formula; symmetry; method; result
BaPd2GeSe4; I-42m; r2SCAN+rVV10; formation energy -0.8 eV/atom
ordered W0.75Mo0.25Cr; P4/mmm; DFT (r2SCAN); D(E_F) 0.47 per eV per atom
Mg3Ag3Al2; Immm; DFT (r2SCAN); "mean Bader atomic volume of magnesium 6.2 Å³; mean Bader atomic volume of silver 28.3 Å³; mean Bader atomic volume of aluminum 19.1 Å³"
TlUH2F8; P-1; r2SCAN+rVV10; "conduction-band density-of-states effective mass 23 m_0; effective density of states in the conduction band at 300 K 2.8e+21 cm^-3; energy offset of the next same-spin conduction band 0.01 eV; energy of the opposite-spin conduction band minimum above the CBM 0.11 eV; density-of-states mass m_d* for holes 29 m_0; effective density of states for holes at T = 300 K 4e+21 cm^-3"
Li3BiS3; R-3; DFT (r2SCAN); formation energy -1.1 eV/atom
HfPdPtIn; F-43m; DFT (r2SCAN); "shear modulus G 36.5 GPa; Young's modulus E 102 GPa; lateral contraction ratio ν 0.40; density 14 g/cm^3; bulk modulus 174 GPa; A^U 4.2"
WCuAl2; Cmmm; DFT (r2SCAN); "real permittivity ε′ at 633 nm 1.4; imaginary part of the dielectric function at 633 nm 18"
LiTl3Te2S6; C2/m; DFT (r2SCAN); "mean Bader atomic volume of lithium 4.0 Å³; mean Bader atomic volume of thallium 28.6 Å³; mean Bader atomic volume of tellurium 20.1 Å³; mean Bader atomic volume of sulfur 27.5 Å³"
SrLaAuZn; F-43m; DFT (r2SCAN); "n(Zn 3d) per atom summed over filled states 10; DOS-weighted average of E − E_F over occupied Zn 3d states -7.30 eV"
La2Pt7Al12; P-6; DFT (r2SCAN); "Im ε_inter at ħω = 3 eV 15; Im ε_inter at ħω = 5 eV 7.9"
spinel LiFeCr4O8; -; r2SCAN+U; "shortest Fe–O distance 1.91 angstrom; shortest Cr–O distance 1.95 angstrom; shortest Li–O distance 1.97 angstrom"
Y2Rh5InAl2; P4/mbm; DFT (r2SCAN); "Im ε_inter at ħω = 3 eV 9.4; Im ε_inter at ħω = 5 eV 9.8"
Hf2CN; R-3m; DFT (r2SCAN); "electric field gradient (EFG) V_zz at nitrogen nuclei -0.48 ×10²¹ V/m²; asymmetry parameter of the electric field gradient at N 0.00; N quadrupolar coupling magnitude 0.235 MHz; highest ν_NQR(N) 0.176 MHz"
SrMg9Zn2; I41/amd; DFT (r2SCAN); ρλ figure of merit along the worst transport axis 28.2 ×10⁻¹⁶ Ω m²
AgCu2TeSe; P21/m; DFT (r2SCAN); "shortest Cu–Se distance 2.44 angstrom; shortest Cu–Te distance 2.62 angstrom; shortest Ag–Cu distance 2.76 angstrom"
Mg2RhCu2; R-3m; DFT (r2SCAN); "intensity reflection coefficient at 450 nm 52 %; intensity reflection coefficient at 550 nm 63 %; intensity reflection coefficient at 633 nm 68 %; intensity reflection coefficient at 650 nm 68 %"